Simulation summary

Q: What does PET-MAD-S 1.6 (machine-learned potential) give for tetragonal YZn2Al2 (P4/nmm)?
A: The G_Hill is 42.71 GPa, the modulus of elasticity (Hill average) is 109.2 GPa, the second-order elastic constant C11 is 140.5 GPa, the second-order elastic constant C12 is 48.89 GPa, the second-order elastic constant C13 is 58.98 GPa and the second-order elastic constant C33 is 122.9 GPa.

Task: estimate the PET-OMat-S (machine-learned potential) result for Rb2CaMgSb2 (P-4m2).
Answer: G_Hill 11.38 GPa, modulus of elasticity (Hill average) 28.49 GPa, second-order elastic constant C11 39.35 GPa, second-order elastic constant C12 8.99 GPa, second-order elastic constant C13 12.06 GPa and second-order elastic constant C33 28.57 GPa

Q: What does SevenNet-l3i5 (machine-learned potential) give for tetragonal Li2Au2Ni (P4/mmm) ((1+1) SL)?
A: The G_Hill is 21.87 GPa, the modulus of elasticity (Hill average) is 59.25 GPa, the ν_H is 0.355, the isotropic aggregate V_P is 3.020 km s⁻¹, the shear sound speed (polycrystalline) is 1.433 km s⁻¹ and the Debye temperature from elastic wave velocities is 196.6 K.

Q: What does PET-OMat-S (machine-learned potential) give for orthorhombic FePd5 (Cmmm)?
A: The G_Hill is 58.84 GPa, the modulus of elasticity (Hill average) is 154.9 GPa, the max. Γ phonon freq. (computed cell) is 208.1 cm-1, the ν_H is 0.317, the isotropic aggregate V_P is 4.478 km s⁻¹ and the shear sound speed (polycrystalline) is 2.319 km s⁻¹.

Q: What does PET-OMAD-S (machine-learned potential) give for orthorhombic Ti3S (Cmcm)?
A: The G_Hill is 51.35 GPa, the modulus of elasticity (Hill average) is 136.2 GPa, the ν_H is 0.326, the isotropic aggregate V_P is 6.325 km s⁻¹, the shear sound speed (polycrystalline) is 3.211 km s⁻¹ and the Debye temperature from elastic wave velocities is 438.0 K.

Q: What does SevenNet-l3i5 (machine-learned potential) give for orthorhombic Ag5Sn (Cmmm)?
A: The G_Hill is 12.41 GPa, the modulus of elasticity (Hill average) is 35.41 GPa, the max. Γ phonon freq. (computed cell) is 122.7 cm-1, the ν_H is 0.427, the isotropic aggregate V_P is 3.194 km s⁻¹ and the shear sound speed (polycrystalline) is 1.139 km s⁻¹.

Q: What does SevenNet-0 (machine-learned potential) give for tetragonal CaIrPtGe2 (P4/nmm)?
A: The G_Hill is 18.75 GPa, the modulus of elasticity (Hill average) is 53.38 GPa, the second-order elastic constant C11 is 124.8 GPa, the second-order elastic constant C12 is 101.3 GPa, the second-order elastic constant C13 is 112.0 GPa and the second-order elastic constant C33 is 177.7 GPa.

Q: What does PET-OMAD-S (machine-learned potential) give for Ba3STeSe (P2/m) (1 + 1 superlattice)?
A: The G_Hill is 20.06 GPa, the modulus of elasticity (Hill average) is 51.05 GPa, the ν_H is 0.273, the isotropic aggregate V_P is 3.595 km s⁻¹, the shear sound speed (polycrystalline) is 2.010 km s⁻¹ and the Debye temperature from elastic wave velocities is 201.2 K.